First-principles data

Compound	Symmetry	System	Functional	Remark	Result
ordered Sn<sub>0.5</sub>Ge<sub>0.5</sub>S<sub>0.5</sub>Se<sub>0.5</sub>	-	sheet	WC	doubtful: the k-points may have missed a band edge, or a crossing of bands	theoretical band gap 0.88 eV
Nb1 Ti1	I4<sub>1</sub>/amd	-	PW91	-	density of states within about 0.4 eV of the Fermi level 1.614 states/eV per atom
Ti2Ta2NbCo5	P4/mmm	-	vdW-DF	-	volume 14.2 Å³/atom
WMoSe3Te	-	sheet	LDA	doubtful	electron affinity 4.18 eV